DFT results

crystal  system  functional  remark  result
the reaction Al(acac)(CH3)2* → Al(CH3)2* + acac* on Al/Ir-terminated IrAl(110)  acac: acetylacetonate  rev-vdW-DF2  the saddle has no imaginary mode on a rigid slab; the barrier may be far too high, as the path may not begin at the reactant's lowest pose; DFT didn't follow the whole path  Al–O distance in the transition state, breaking bond 2.60 angstrom; q_ads(TS), net Bader charge -0.57 e; zero-point vibrational energy correction to the forward reaction barrier -0.07 eV
reaction Al(CH3CH(CH2)CH3)(acac)* → Al(CH3CH(CH2)CH3)* + acac* on Al-terminated θ-CuAl2(001)  acac: acetylacetonate  rev-vdW-DF2  DFT didn't follow the whole path  Al–O distance in the transition state, breaking bond 2.73 angstrom; absolute value of the transition-state imaginary frequency, frozen slab 44 1/cm; q_ads(TS), net Bader charge -1.94 e; zero-point vibrational energy correction to the forward reaction barrier -0.04 eV
reaction Al(acac)(CH3)* → Al(CH3)* + acac* on Rh(211)  acac: acetylacetonate  rev-vdW-DF2  DFT didn't follow the whole path  Al–O distance in the transition state, breaking bond 1.98 angstrom; absolute value of the transition-state imaginary frequency, frozen slab 50 1/cm; q_ads(TS), net Bader charge 0.53 e; zero-point vibrational energy correction to the forward reaction barrier -0.03 eV
reaction Al(acac)(CH3)2* → Al(CH3)2* + acac* on Mo(111)  acac: acetylacetonate  rev-vdW-DF2  the barrier may be far too high, as the path may not begin at the reactant's lowest pose  Al–O distance in the transition state, breaking bond 2.26 angstrom; absolute value of the transition-state imaginary frequency, frozen slab 91 1/cm; q_ads(TS), net Bader charge -1.11 e; zero-point vibrational energy correction to the forward reaction barrier -0.04 eV
acac ligand loss from Al(CH₃CH(CH₂)CH₃)2(acac)* to give Al(CH₃CH(CH₂)CH₃)2* and acac* on the Al/Sc termination of Al₃Sc(111)  acac: acetylacetonate  rev-vdW-DF2  DFT didn't follow the whole path  Al–O distance in the transition state, breaking bond 1.88 angstrom; absolute value of the transition-state imaginary frequency, frozen slab 61 1/cm; q_ads(TS), net Bader charge -1.93 e; zero-point vibrational energy correction to the forward reaction barrier -0.03 eV